HfFeCo4 (No. 216) by r2SCAN → N(E) within ~0.4 eV of EF 0.915 states/eV per atom, DOS spin polarization near EF -56.56 %, largest atomic spin magnetic moment 3.089 μ_B
AmSb (R-3m), zirconium incorporated on the americium sublattice, 1 in 14 by r2SCAN → N(E) within ~0.4 eV of EF 1.711 states/eV per atom, DOS spin polarization near EF 7.73 %, net magnetic moment of the simulation cell (spin only) 6.594 μ_B, largest atomic spin magnetic moment 6.507 μ_B
Fe2CoPt3Ni2 (Pmmm), neutral Ni vacancy (next to 4 Co, 4 Fe and 4 Pt), 32-atom cell, from the pure elements by r2SCAN → formation enthalpy 1.75 eV
CdSiAsP (No. 24) by vdW-DF-cx → calculated bandgap 1.15 eV
NaNiO2 (Pmmn), (010) surface, 6.8 Å film by r2SCAN → specific surface energy 0.28 J/m^2
CsHSe (No. 160), (11-20) slab, film 14.0 angstroms in thickness by PBEsol → specific surface energy 0.15 J/m^2
corundum-type Ti2O3 (No. 167), Ge_{Ti} defect, substitution level 1/16 by LDA (remark: doubtful: it includes the strain energy of another functional's geometry) → ΔE_sub 4.92 eV
CoNi5Ge2 (No. 55), Si_{Ge} defect, substitution level 1/8 by AM05 → N(E) within ~0.4 eV of EF 0.903 states/eV per atom, DOS spin polarization near EF -24.12 %, net magnetic moment of the simulation cell (spin only) 4.358 μ_B, largest atomic spin magnetic moment 0.592 μ_B
Ba5Ga (No. 123), (110) slab, film 5.8 angstroms in thickness by r2SCAN → specific surface energy 0.34 J/m^2
MgNi5AsP (No. 15) by r2SCAN → volume per atom 12.6 Å³ per atom
Ta3B4 (No. 71), Fe_{Ta} defect (7-fold site), substitution level 1/15 by r2SCAN → N(E) within ~0.4 eV of EF 0.247 states/eV per atom, DOS spin polarization near EF -13.68 %, net magnetic moment of the simulation cell (spin only) 3.22 μ_B, largest atomic spin magnetic moment 2.809 μ_B
Hf3ZrNb2N6 (No. 187), Nb_{Hf}^0 defect (site 2 of 2), relative to the pure elements, supercell of 48 atoms by PBEsol → formation enthalpy 1.20 eV
In5Ga3TeSe7 (No. 156), V_{Se}^0 defect (site 7 of 7), relative to the pure elements, supercell of 48 atoms by rVV10 → formation enthalpy 2.69 eV
GaAl5PAs5 (No. 146), V_{As}^0 defect (site 1 of 3), relative to the pure elements, supercell of 24 atoms by LDA (remark: doubtful) → formation enthalpy 3.91 eV
Y3Ag3Al7Ge (No. 2), mid pair by r2SCAN → N(E) within ~0.4 eV of EF 0.377 states/eV per atom, pair interaction energy (negative = attractive) -0.057 eV
In2Ga4P3As3 (No. 1), Sn_{In} defect (next to 2 As and 2 P), substitution level 1/4 by PBEsol (remark: doubtful) → ΔE_sub 0.75 eV
Mg2CdZnTe4 (No. 160) by MACE-MPA-0 (machine-learned potential) → enthalpy of formation -0.69 eV per atom
Ba2AlTe4 (No. 11), As_{Te} defect (site 1 of 3), substitution level 1/16 by r²SCAN+SOC (remark: doubtful: it includes the strain energy of another functional's geometry) → ΔE_sub 1.88 eV
TiIrPdCu (No. 216), Ru_{Ir} defect, substitution level 1/8 by PBEsol → unit cell dimension a 6.031 Å, mean distance between the dopant and its 8 nearest neighbours 2.602 Å, relative change in mean atomic volume -0.161 %
FePt4Pd, (101) film, about 11 Å thick, with Ni for the outermost Pt by PBEsol → N(E) within ~0.2 eV of EF 1.366 states/eV per atom, DOS spin polarization near EF -16.86 %, largest atomic spin magnetic moment 3.048 μ_B
Hf2CuGe, film, in (010) orientation,, thickness t ≈ 8 Å (ordered-cell indices), Au substitution at the outermost Cu sites by WC → N(E) within ~0.2 eV of EF 0.781 states/eV per atom
Sn2Se3 (No. 167) by PBEsol → volume per atom 27.4 Å³ per atom
MgZn5S5Se (P3m1), neutral S vacancy (site 3 of 5), 36-atom cell, from the pure elements by MACE-MPA-0 (machine-learned potential) → formation enthalpy 3.90 eV
Pd3AuP8 (No. 148) by r2SCAN → N(E) within ~0.4 eV of EF 0.351 states/eV per atom
CrMn2Ni (No. 123) by PET-OMat-S (machine-learned potential) → lowest zone-center optical phonon frequency (negative if imaginary) 164.1 cm^-1
3R-CuAlO2, Pt_{Al} defect, substitution level 1/16 by HSE06 (remark: doubtful) → calculated largest eigenvalue gap in the neighborhood of the Fermi level 1.352 eV
Li2ThTl2S4 (No. 12), Sb_{S} defect (next to 1 Li), substitution level 1/16 by r2SCAN → ΔE_sub 3.35 eV
Pt2AgB (No. 160) by PET-MAD-S 1.6 (machine-learned potential) (remark: without LO-TO splitting) → highest Γ-point phonon frequency 470 cm^-1
BaCuO2 (P3121), neutral O interstitial, 36-atom cell, from the pure elements by HSE06 (remark: doubtful: it includes the strain energy of another functional's geometry) → formation enthalpy -1.39 eV
Cu4Si (I4/m), (110) surface, 11.9 Å film by PBEsol → specific surface energy 1.84 J/m^2
Ga7As6Sb (Cm) by LAK → calculated largest eigenvalue gap in the neighborhood of the Fermi level 0.386 eV, calculated occupied-unoccupied gap 0.386 eV
Ba5La3S8 (No. 166), Sr_{Ba} defect (site 2 of 3), substitution level 1/10 by SG4 (remark: doubtful: it includes the strain energy of another functional's geometry) → ΔE_sub -0.18 eV